Computed values

When vacancy-ordered double perovskite PdCs$_{2}$I$_{6}$ (-2% uniaxial strain along [110]) is calculated with MACE-MPA-0 (machine-learned potential), the strain-induced change in total energy is 0.405 meV/atom and the uniaxial tensile stress (negative in compression) is -0.152 GPa.
We ran DFT (LDA) on a sheet of Bi$_{2}$Se$_{2}$Te (-0.8% biaxial strain in its plane) and found that its strain-induced change in total energy is 1.048 meV/atom and its mean normal membrane stress (tension positive) is -0.672 N/m.
We ran PET-OMat-S (machine-learned potential) on Zn$_{6}$AuNi$_{5}$ (Pmmm) (-1% uniaxial strain along [100]) and found that its strain-induced change in total energy is 0.235 meV/atom and its uniaxial tensile stress (negative in compression) is -0.578 GPa.
When a sheet of As$_{2}$Te$_{3}$ (+1.6% biaxial strain in its plane) is calculated with DFT (PBEsol), the strain-induced change in total energy is 3.025 meV/atom and the mean normal membrane stress (tension positive) is 0.767 N/m.
When ordered CsI$_{0.5}$Br$_{0.5}$ (Fm-3m) (+1.6% biaxial strain in the (001) plane) is calculated with DFT (LDA), the strain-induced change in total energy is 2.040 meV/atom and the average in-plane normal stress (+ tensile, − compressive) is 0.544 GPa.
When Si8C7Ge (Pm) (+2.4% uniaxial strain along [001], other dimensions held) is calculated with DFT (r2SCAN) (remark: doubtful), the strain-induced change in total energy is 8.657 meV/atom.
We ran PET-OMAD-S (machine-learned potential) on Cu$_{2}$CsBr$_{3}$ (Cmcm) (+1% uniaxial strain along [010], other dimensions held) and found that its strain-induced change in total energy is 0.122 meV/atom and its uniaxial tensile stress (negative in compression) is 0.136 GPa.
When Cu$_{2}$Co (I4/mmm) (+3.6% shear strain between [001] and [100]) is calculated with MEAM (force field), the strain-induced change in total energy is 3.755 meV/atom and the shear stress τ is 2.857 GPa.
We ran r2SCAN+D3(BJ)-ATM on In6PAs5 (P3m1) (+2.4% biaxial strain in the (0001) plane, other dimensions held) and found that its strain-induced change in total energy is 13.78 meV/atom and its average in-plane normal stress (+ tensile, − compressive) is 3.088 GPa.
When zinc-blende GaSb (F-43m) (-1.5% uniaxial strain along [110]) is calculated with DFT (LDA), the strain-induced change in total energy is 1.819 meV/atom and the uniaxial tensile stress (negative in compression) is -1.417 GPa.
When cubic BaCl$_{2}$ (+1.5% uniaxial strain along [001]) is calculated with MACE-MPA-0 (machine-learned potential), the strain-induced change in total energy is 0.925 meV/atom and the uniaxial tensile stress (negative in compression) is 0.579 GPa.
When rhombohedral TiBaO$_{3}$ (-3% uniaxial strain along [0001]) is calculated with SevenNet-0 (machine-learned potential), the strain-induced change in total energy is 7.626 meV/atom and the uniaxial tensile stress (negative in compression) is -6.254 GPa.
When HfNiGeSi (Pm) (+2.4% biaxial strain in the (001) plane, other dimensions held) is calculated with PET-OMat-S (machine-learned potential), the strain-induced change in total energy is 13.69 meV/atom and the average in-plane normal stress (+ tensile, − compressive) is 5.444 GPa.
When Zn$_{2}$MgO$_{3}$ (R3) (+0.8% biaxial strain in the (0001) plane) is calculated with MACE-MPA-0 (machine-learned potential), the strain-induced change in total energy is 1.014 meV/atom and the average in-plane normal stress (+ tensile, − compressive) is 1.618 GPa.
We ran PET-OMat-S (machine-learned potential) on Ti$_{2}$Zr$_{2}$Si$_{3}$Ge (Pm) (-1.2% biaxial strain in the (100) plane) and found that its strain-induced change in total energy is 3.942 meV/atom and its average in-plane normal stress (+ tensile, − compressive) is -3.135 GPa.
We ran Stillinger-Weber (force field) on Zn$_{5}$S$_{3}$SeTe (Imm2) (-1.5% biaxial strain in the (001) plane, other dimensions held) and found that its strain-induced change in total energy is 6.888 meV/atom and its average in-plane normal stress (+ tensile, − compressive) is -3.446 GPa.